DFT results

Task: estimate the DFT (PBEsol) result for Bi2SO6 (Ccce) (remark: without LO-TO splitting).
Answer: top zone-centre optical mode 1096 cm^-1

Task: estimate the DFT (r2SCAN) result for V3Al (Pm-3n) (-0.75% uniaxial strain along [110]) (remark: doubtful: the cells may differ in a second way, such as a distortion that only some of them made, so their differences needn't come from the stated change; without LO-TO splitting).
Answer: top zone-centre optical mode 369 cm^-1

Q: What does DFT (r2SCAN) give for tetragonal RuLiZn₂ (P4/mmm) (remark: without LO-TO splitting)?
A: The top zone-centre optical mode is 400 cm^-1.

Q: What does PET-OMAD-S (machine-learned potential) give for hexagonal W₄SiC₂P (P-6m2) (remark: without LO-TO splitting)?
A: The top zone-centre optical mode is 620 cm^-1.